First-principles data

At the r2SCAN meta-GGA level, an O atom (bonded to 3 Ga and 1 Zn; to 2 Ga and 1 Zn without the defect; 3.06 Å from the defect) at an O vacancy holding one H (charge -1; as H on metal; the missing O was bonded to 2 Ga and 2 Zn; nearest metals Ga at 1.1 Å, Ga at 1.7 Å, Zn at 2.5 Å, Ga at 3.2 Å and Zn at 3.4 Å) in Ga-Zn-O in the amorphous phase (Ga:Zn at. ratio 2:1) (remark: such values missed their lab check; a learned potential made the glass; metals trap two of the electrons, and in HSE06 such forms are almost never as stable as charge +1; includes a lasting rearrangement of the glass) shows a quadrupole coupling C_Q of ¹⁷O of -2.50 MHz and a field-gradient asymmetry η of 0.64.
According to HSE06 hybrid DFT, a Ga dangling bond (backed by three N) with added Cl near the interface of Al2SiO5 on GaN(0001) (0.8 Å deep in GaN, interface 1, Ga-face (0001) GaN/Al₂SiO₅) (remark: one site in one model; the passivant also bonds to other atoms) has a net spin moment (charge state +2) of 0.00 μB, a length of the Cl atom's shortest bond, to O (charge state +2) of 1.617 Å and an intrinsic atomic orbital (IAO) charge of the Cl atom (charge state +2) of 0.52 e.
According to RPBE//rev-vdW-DF2, the elementary step CH₃NCH₂* → CH₃NCH* + H* at the Si/Ti-terminated (0001) surface of Ti₅Si₃ (remark: not checked against measurements; its magnetic state may differ from rev-vdW-DF2's; the program warned about an electronic state) has a reaction energy (each species adsorbed separately) of -1.42 eV.
At the HSE06 on r2SCAN geometries level, an H atom (nearest O at 0.979 and 2.42 Å; its O has Ga at 2.11 Å (which has 5 O), Ga at 2.13 Å (5 O), Ga at 2.24 Å (6 O)) at interstitial H (charge 0; as a hydroxyl; nearest metals Ga at 2.2 Å, Ga at 2.6 Å, Ga at 2.7 Å, Ga at 2.7 Å and Ga at 2.7 Å) in amorphous Ga2O3 (remark: a learned potential made the glass; this form is never the stable one in HSE06) shows a net s spin on the atom (in its PAW sphere) of -0.004 electrons.
According to r2SCAN+rVV10, the band of the Zn-O stretch of OH2 bonded to Zn (mixed with the skeletal bend at Zn bonded to four O; 4 modes per cell) on hydroxyl-terminated wurtzite-type ZnO(10-10) with 3.0 terminal and 3.0 bridged OH per nm² plus 3.0 coadsorbed H₂O per nm² (simulation cell of 1.3 nm²) (remark: such values missed their lab check in r2SCAN+rVV10) has a harmonic wavenumber of the band's lowest mode of 388 cm-1 and a harmonic wavenumber of the band's highest mode of 393 cm-1.
At the ωB97M-V/SMD//B3LYP-D4 level, the aqueous reaction of water with the SiO₂ model cluster Si(OH)₂F-OSiH₃ that breaks the Si–O bond (associative pathway in pure water, 3 extra explicit H2O) (remark: this method missed its lab check) shows a Gibbs energy of the reactant complex relative to the separated reactants (25 °C) of 9.4 kJ/mol, a Gibbs energy of the first transition state relative to the separated reactants (Si-O forms, 25 °C) of 33.7 kJ/mol, a Gibbs energy of the first intermediate relative to the separated reactants (adduct, 25 °C) of 26.2 kJ/mol, a Gibbs energy of the second intermediate relative to the separated reactants (adduct, 25 °C) of 47.5 kJ/mol, a Gibbs energy of the third transition state relative to the separated reactants (H transfer, 25 °C) of 50.0 kJ/mol and a Gibbs energy of the third intermediate relative to the separated reactants (adduct, 25 °C) of 49.7 kJ/mol.
At the r2SCAN+rVV10 level, one Cu atom on free-standing graphene with a single C vacancy, at 6% biaxial tension (at the transition state for passing through) shows a distance from the sheet's mid-plane of 0.00 Å, a Bader charge of Cu of 0.65 e, a Hirshfeld moment of Cu of 0.76 μB, a net spin moment of 3 μB, a shortest Cu-C distance of 1.82 Å and a deformation energy of the sheet of 0.18 eV.
At the ωB97M-V//ωB97X-D3(BJ) level, F loss from BF(OH₂)⁺ to give B(OH₂)⁺ in the gas phase (remark: not checked against measurements) shows a dissociation energy at 0 K of 5.72 eV.
At the transition-state theory on optB88-vdW//r2SCAN+rVV10 (no better than guessing on published processes) level, the initial uptake of MoCl5 after the inhibitor aniline (100 Pa; a layer with a one-molecule gap in each cell wherever it stays) on bare NiAl(110) versus amorphous SiO2 with 4.1 OH per nm² (precursor at 10 Pa) (remark: r2SCAN+rVV10 missed its lab check on sticking probabilities; first steps on ideal surfaces, not a film's selectivity; one patch of a glass that a learned potential made; the slab has a lower form; this approach missed its lab check on selectivity) shows a log10 of the uptake rate on NiAl(110) over that on SiO2 (250 °C) of 0.0, a log10 of the uptake rate on NiAl(110) over that on SiO2 (400 °C) of 0.4 and a log10 of the uptake rate on NiAl(110) over that on SiO2 (550 °C) of 1.0.
According to PBEsol on r2SCAN+rVV10 geometries, SrHfO₃ (perovskite, 8 f.u. cell, 1 Y in place of Hf, 1 F in place of O) (most stable configuration found, fully relaxed, P1 symmetry, pseudocubic a ≤ b ≤ c) (remark: not checked against measurements) has a mean Born effective charge of Sr along a of 2.49 e, a mean Born effective charge of Sr along b of 2.50 e, a mean Born effective charge of Sr along c of 2.50 e, a mean Born effective charge of Hf along a of 5.51 e, a mean Born effective charge of Hf along b of 5.64 e and a mean Born effective charge of Hf along c of 5.61 e.
At the r2SCAN-D4//ωB97X-D3(BJ) level, the gas-phase dissociative electron attachment e⁻ + AlH2(SMe) → AlH2⁻ + SMe (remark: not checked against measurements) shows a thermochemical threshold energy at 0 K of 2.80 eV.
According to r2SCAN meta-GGA, an In atom (with a share of the trapped electrons; neighbours O at 2.20 and 2.57 Å; nearest metal In at 3.46 Å; 2.91 Å from the defect) at interstitial H (charge -1; as a hydroxyl; nearest metals Zn at 2.4 Å, Zn at 2.4 Å, Ga at 2.6 Å, In at 2.9 Å and In at 3.5 Å) in a-InGaZnO₄ at a low density of 5.24 g/cm³ (remark: such values missed their lab check, which had only other elements; a learned potential made the glass; it may ionize in a larger cell; metals trap two of the electrons, and in HSE06 such forms are almost never as stable as charge +1) has a quadrupole coupling C_Q of ¹¹⁵In of -357 MHz and a field-gradient asymmetry η of 0.27.
According to transition-state theory on r2SCAN+rVV10 (no better than guessing on published processes), the initial uptake of MoCl5 after the inhibitor 3-hexyne (100 Pa; a full layer wherever it stays) on bare Mo(110) versus amorphous HfO2 with 6.7 OH per nm² (precursor at 10 Pa) (remark: this method missed its lab check on sticking probabilities; first steps on ideal surfaces, not a film's selectivity; one patch of a glass that a learned potential made; this approach missed its lab check on selectivity; uptake on HfO2 may be too high; uptake on Mo(110) is rough) has a log10 of the uptake rate on Mo(110) over that on HfO2 (250 °C) of 0.0.
At the r2SCAN-D4//ωB97X-D3(BJ) level, the gas-phase ion-pair formation e⁻ + W(tBu)F5 → W(tBu)F4⁺ + F⁻ + e⁻ (remark: not checked against measurements) shows a thermochemical threshold energy at 0 K of 8.81 eV.
According to PBEsol on r2SCAN geometries, vacancy-mediated Mg diffusion in TiSi₂ (space group Fddd, #70) (Si sublattice, paired with V_Si, lattice parameters a < b < c, rich limits at the elemental references or the onset of spontaneous vacancy formation, other compounds not considered) (remark: the same calculation in r2SCAN missed its lab check; diffusion in real samples may be far faster) has an activation energy of diffusion with equilibrium vacancies (Ti-rich) of 2.57 eV and an activation energy of diffusion with equilibrium vacancies (Si-rich) of 3.57 eV.
According to r2SCAN-D4//ωB97X-D3(BJ), gaseous Ir(hfac)(CO) (name: carbonyl(hexafluoroacetylacetonato)iridium) (remark: not checked against measurements) has a vertical ionization energy of 8.47 eV, an adiabatic ionization energy of 8.40 eV, a vertical electron affinity of 2.30 eV, an adiabatic electron affinity of 2.56 eV and an anion vertical detachment energy of 3.11 eV.